{"compound": "YSeO₄F", "space_group": "C2/m", "method": "r2SCAN", "specific heat at constant volume at 298 K [J/(g K)]": 0.523}
{"compound": "Sr7Y6SF30", "space_group": "R-3", "method": "r2SCAN", "specific heat at constant volume at 298 K [J/(g K)]": 0.552}
{"compound": "Eu3GaO6", "space_group": "Cmc21", "method": "r2SCAN", "specific heat at constant volume at 298 K [J/(g K)]": 0.329}
{"compound": "Ba3ScRhO6", "space_group": "R-3c", "method": "r2SCAN", "specific heat at constant volume at 298 K [J/(g K)]": 0.349}
{"compound": "Cu2InBSe4", "space_group": "I-4", "method": "r2SCAN", "specific heat at constant volume at 298 K [J/(g K)]": 0.319}
{"compound": "WNiO₄", "space_group": "C2/m", "method": "r2SCAN+U", "specific heat at constant volume at 298 K [J/(g K)]": 0.361}
{"compound": "Sr2MnO4", "space_group": "I4/mmm", "method": "r2SCAN+U", "specific heat at constant volume at 298 K [J/(g K)]": 0.480}
{"compound": "ordered Zr₀.₅Ti₀.₅O₂", "space_group": "P2/c", "method": "r2SCAN", "specific heat at constant volume at 298 K [J/(g K)]": 0.541}
{"compound": "Au₃RbSe₂", "space_group": "P-3m1", "method": "r2SCAN+rVV10", "specific heat at constant volume at 298 K [J/(g K)]": 0.174}
{"compound": "ordered ZnGe₀.₅Si₀.₅As₂", "space_group": "I-4", "method": "r2SCAN", "specific heat at constant volume at 298 K [J/(g K)]": 0.344}
{"compound": "ordered Mg₀.₅Zn₀.₅Se", "space_group": "P-4m2", "method": "r2SCAN+rVV10", "specific heat at constant volume at 298 K [J/(g K)]": 0.375}
{"compound": "InBiO₃", "space_group": "R-3", "method": "r2SCAN", "specific heat at constant volume at 298 K [J/(g K)]": 0.284}
{"compound": "half-Heusler SnNiTh", "method": "r2SCAN", "specific heat at constant volume at 298 K [J/(g K)]": 0.177}
{"compound": "molybdomenite (PbSeO₃)", "method": "r2SCAN+rVV10", "specific heat at constant volume at 298 K [J/(g K)]": 0.302}
{"compound": "orthorhombic AlCsH₄", "method": "r2SCAN", "specific heat at constant volume at 298 K [J/(g K)]": 0.520}
{"compound": "BiSr₃O₃Cl₃", "space_group": "Pnma", "method": "r2SCAN", "specific heat at constant volume at 298 K [J/(g K)]": 0.357}
{"compound": "Mg30CdZnO32", "space_group": "P4/mmm", "method": "r2SCAN", "specific heat at constant volume at 298 K [J/(g K)]": 0.839}
{"compound": "KCdCO₃F", "space_group": "P-6c2", "method": "r2SCAN", "specific heat at constant volume at 298 K [J/(g K)]": 0.553}
{"compound": "PbMnO₄B", "space_group": "Pnma", "method": "r2SCAN+U", "specific heat at constant volume at 298 K [J/(g K)]": 0.359}
{"compound": "matlockite-type BaHBr", "method": "r2SCAN+rVV10", "specific heat at constant volume at 298 K [J/(g K)]": 0.263}
{"compound": "cavoite (V₃CaO₇)", "method": "r2SCAN+U", "specific heat at constant volume at 298 K [J/(g K)]": 0.655}
{"compound": "CaTiF5", "space_group": "C2/c", "method": "r2SCAN+U", "specific heat at constant volume at 298 K [J/(g K)]": 0.806}
{"compound": "Cu₂La₂O₂TeS", "space_group": "P4mm", "method": "r2SCAN", "specific heat at constant volume at 298 K [J/(g K)]": 0.306}
{"compound": "TiFe₂O₄", "space_group": "C2/c", "method": "r2SCAN+U", "specific heat at constant volume at 298 K [J/(g K)]": 0.614}